Calculated properties

crystal	space group	system	theory	remark	result
LaMnGa	P4/nmm	-	TM	not the ground state	DOS within ~0.2 eV of E$_F$ 0.658 states/eV per atom; near-E$_F$ spin polarization -4.75 %; maximum spin magnetic moment on a single atom 3.303 μ_B
AgIn$_2$NiBiSb	C2	under 2 GPa pressure	LDA	-	DOS within ~0.2 eV of E$_F$ 0.475 states/eV per atom
MnRhPtAl	F-43m	-	AM05	-	DOS within ~0.2 eV of E$_F$ 0.517 states/eV per atom; Fermi-surface average of v$_F$ 4.364 10⁵ m/s; near-E$_F$ spin polarization -15.78 %; maximum spin magnetic moment on a single atom 3.659 μ_B
NbPt$_2$	Immm	-1.6% isotropic strain within the (001) plane	r²SCAN	-	DOS within ~0.2 eV of E$_F$ 0.482 states/eV per atom; Fermi-surface average of v$_F$ 6.801 10⁵ m/s; E$_{strain}$ 12.60 meV/atom; average in-plane stress (tensile positive) -8.208 GPa
Pd3Si2	R-3m	+2.4% biaxial strain in the (0001) plane, other dimensions held	LDA	-	DOS within ~0.2 eV of E$_F$ 0.504 states/eV per atom
TaOsRh2	P4/mmm	-	GGA-PBEsol	-	DOS within ~0.2 eV of E$_F$ 0.715 states/eV per atom; Fermi-surface average of v$_F$ 4.957 10⁵ m/s; Voigt-Reuss-Hill Poisson ratio ν$_{VRH}$ 0.264; polycrystalline longitudinal sound velocity 5.758 km/s; aggregate shear-wave velocity V$_S$ 3.260 km/s; elastic Debye temperature θ$_D$ 443.8 K
Ta2Nb2CN	P3m1	-2% biaxial strain in the (0001) plane	optB86b-vdW	-	DOS within ~0.2 eV of E$_F$ 0.408 states/eV per atom; E$_{strain}$ 16.30 meV/atom; average in-plane stress (tensile positive) -9.642 GPa
LaIrPt	Imma	cell parameters taken from LaIrNi	MS-B86bl	-	DOS within ~0.2 eV of E$_F$ 0.597 states/eV per atom
Ta$_2$NbB$_4$	Immm	-	GGA-PBEsol	-	DOS within ~0.2 eV of E$_F$ 0.275 states/eV per atom; isotropic shear modulus μ (Hill approximation) 225.9 GPa; modulus of elasticity (Hill average) 543.1 GPa; Voigt-Reuss-Hill Poisson ratio ν$_{VRH}$ 0.202; polycrystalline longitudinal sound velocity 7.237 km/s; aggregate shear-wave velocity V$_S$ 4.423 km/s
TiPt$_3$	I4/mmm	-	GGA-PBEsol	-	DOS within ~0.2 eV of E$_F$ 0.614 states/eV per atom; Fermi-surface average of v$_F$ 3.276 10⁵ m/s; isotropically averaged Drude plasma energy 4.035 eV; Drude ħω_p (ab-plane component) 3.528 eV; free-carrier plasma energy in the c direction 4.894 eV; orientationally averaged ρλ figure of merit 15.43 10⁻¹⁶ Ω m²
NbPdSi	P-62m	-	r²SCAN+rVV10	-	DOS within ~0.2 eV of E$_F$ 0.808 states/eV per atom
MgNbCu$_4$	F-43m	-	vdW-DF-C09	-	DOS within ~0.2 eV of E$_F$ 0.816 states/eV per atom
Ta$_4$Au	Fmmm	-	v2-sregTM	-	DOS within ~0.2 eV of E$_F$ 0.939 states/eV per atom
Zr$_2$GaP	Cmcm	-	HSE	-	DOS within ~0.2 eV of E$_F$ 0.322 states/eV per atom
LaCuO3	R-3c	-	AM05	-	DOS within ~0.2 eV of E$_F$ 0.274 states/eV per atom
V$_2$Se	P4/nmm	-	rev-vdW-DF2	-	DOS within ~0.2 eV of E$_F$ 0.837 states/eV per atom
PdCuAsSe	P4/nmm	-	r²SCAN	-	DOS within ~0.2 eV of E$_F$ 0.321 states/eV per atom
CaCuGa2Si	Imm2	-	LDA	-	DOS within ~0.2 eV of E$_F$ 0.202 states/eV per atom
La$_3$In$_2$Ga	P-3m1	-	HSE	-	DOS within ~0.2 eV of E$_F$ 0.334 states/eV per atom
Hf$_4$Ni	I4/m	under 6 GPa pressure	OFR2	-	DOS within ~0.2 eV of E$_F$ 1.223 states/eV per atom
Ta$_2$TiMoP$_4$	Pmm2	-	SCAN	-	DOS within ~0.2 eV of E$_F$ 0.222 states/eV per atom
Hf$_2$C	R-3m	-	mBEEF	-	DOS within ~0.2 eV of E$_F$ 0.558 states/eV per atom; Fermi-surface average of v$_F$ 3.981 10⁵ m/s
SrMoF$_6$	C2/m	biaxially strained by +1.5% in the (100) plane, cell otherwise fixed	GGA-PBEsol	-	DOS within ~0.2 eV of E$_F$ 0.890 states/eV per atom; near-E$_F$ spin polarization 100 %; maximum spin magnetic moment on a single atom 1.645 μ_B; E$_{strain}$ 1.787 meV/atom; average in-plane stress (tensile positive) 1.824 GPa
Pd$_2$AuZn$_3$	P4/mmm	+0.5% isotropic strain within the (001) plane	r²SCAN	-	DOS within ~0.2 eV of E$_F$ 0.295 states/eV per atom; E$_{strain}$ 0.176 meV/atom; average in-plane stress (tensile positive) 0.501 GPa
Zr$_6$Sn$_2$O	P-3m1	-	r²SCAN	-	DOS within ~0.2 eV of E$_F$ 0.766 states/eV per atom
PdNb$_2$Se$_6$	C2/m	-	HSE	-	DOS within ~0.2 eV of E$_F$ 0.128 states/eV per atom
NbWCuAl3	R3m	-	r²SCAN	-	DOS within ~0.2 eV of E$_F$ 0.279 states/eV per atom
VTl$_2$F$_4$	I4/mmm	+1.6% isotropic strain within the (001) plane	GGA-PBEsol	-	DOS within ~0.2 eV of E$_F$ 0.473 states/eV per atom; near-E$_F$ spin polarization 77.04 %; maximum spin magnetic moment on a single atom 2.124 μ_B; E$_{strain}$ 1.835 meV/atom; average in-plane stress (tensile positive) 1.161 GPa
HfNb$_2$Mo$_3$	Amm2	-	WC	-	DOS within ~0.2 eV of E$_F$ 0.902 states/eV per atom
AgCuO2	C2/m	-	GGA-PBEsol	-	DOS within ~0.2 eV of E$_F$ 0.347 states/eV per atom; Fermi-surface average of v$_F$ 2.220 10⁵ m/s; isotropically averaged Drude plasma energy 2.098 eV; orientationally averaged ρλ figure of merit 30.26 10⁻¹⁶ Ω m²
AgSn2	Pnnm	-	rev-vdW-DF2	-	DOS within ~0.2 eV of E$_F$ 0.390 states/eV per atom
tetragonal LuCoIrGe₂	I-4m2, No. 119	under biaxial strain of +1.5% in the (001) plane	rMS-RPBEl	-	DOS within ~0.2 eV of E$_F$ 0.395 states/eV per atom; E$_{strain}$ 5.865 meV/atom; average in-plane stress (tensile positive) 4.149 GPa